DFT-r2SCAN predicts that Sc$_{3}$Cu$_{2}$ in No. 139 (at p = 4 GPa) has a lowest zone-centre optic mode frequency (negative when imaginary) of 121.8 cm⁻¹.